Calculated properties

According to DFT (PBEsol), C substituting for N (next to 1 Al and 3 In) in InAlN2 (P3m1) (5.56% C) (remark: doubtful: the moment doesn't fit the electron count, so bands are partly filled on this k-mesh) has a theoretical maximum gap around the Fermi energy of 0.579 eV and a theoretical ε(lowest unoccupied) − ε(highest occupied) of 0.000 eV. As measured, Al0.5In0.5N (alloy, wurtzite, P63mc) has an optical gap of 2.56 eV (film, sputtered on sapphire, degenerate n-type 10^20-10^21 cm-3, Burstein-Moss shifted).
According to DFT (PBEsol), the neutral Si_C defect in 2H-carborundum (P63mc) (36-atom cell) has a theoretical maximum gap around the Fermi energy of 1.441 eV and a theoretical ε(lowest unoccupied) − ε(highest occupied) of 1.441 eV. When undoped SiC (2H, P63mc) is measured, the band gap is 3.2 eV.
According to HSE06@PBE, the In_Al defect (site 5 of 6) in Al2AsP (P3m1) (1 in 18) has a theoretical maximum gap around the Fermi energy of 1.760 eV and a theoretical ε(lowest unoccupied) − ε(highest occupied) of 1.760 eV.
According to PBE0, the neutral V_N defect (site 2 of 8) in GeSi2N4 (Pm) (28-atom cell) (remark: doubtful: the moment doesn't fit the electron count, so bands are partly filled on this k-mesh) has a theoretical maximum gap around the Fermi energy of 1.549 eV, a theoretical ε(lowest unoccupied) − ε(highest occupied) of 0.000 eV, a cell spin magnetic moment of 0.750 μ_B and a maximum local spin moment of 0.155 μ_B.
At the DFT (PBEsol) level, a nanosheet of platinum zirconium tin selenide (PtZrSnSe6) shows a theoretical maximum gap around the Fermi energy of 0.689 eV and a theoretical ε(lowest unoccupied) − ε(highest occupied) of 0.689 eV.
At the HSE06 hybrid DFT level, MgCd2SeTe2 (P3m1) shows a theoretical maximum gap around the Fermi energy of 1.377 eV and a theoretical ε(lowest unoccupied) − ε(highest occupied) of 1.377 eV.
At the DFT (PBEsol) level, the Au_Mg defect in MgSiN2 (magnesium silicon nitride) (R-3m) (1 in 7) shows a theoretical maximum gap around the Fermi energy of 2.350 eV and a theoretical ε(lowest unoccupied) − ε(highest occupied) of 0.000 eV. In experiments on undoped MgSiN2 (Pna21), the band gap is 5.6 eV (X-ray emission and absorption).
According to PBE0, the S_Cl defect in KCl (muriate of potash) (Immm) (under -1% of biaxial strain in the (110) plane, 1 in 16) has a theoretical maximum gap around the Fermi energy of 3.263 eV, a theoretical ε(lowest unoccupied) − ε(highest occupied) of 2.830 eV, a cell spin magnetic moment of 1 μ_B and a maximum local spin moment of 0.512 μ_B. In experiments on undoped KCl (Fm-3m), the band gap is 8.4 eV (direct).